Computed values

At the PBE level, the (110) surface plane of sodium thallide (NaTl) in Pm3̄m, no. 221 (8.1 Å film) shows a work function of 3.2 eV.
At the PET-OMAD-S+D3(BJ) (machine-learned potential) level, the (112̄0) surface plane of Ga₂AlPAs₂ in P3m1, no. 156 (4.0 Å film) shows a surface energy of 0.9 J/m2.
According to HSE06, GeSi₅ in Imm2, no. 44 has a calculated smallest direct gap of 1.675 eV.
At the PBEsol level, AgInTeSe in Pmm2, no. 25 shows an elastic Debye temperature of 164.9 K.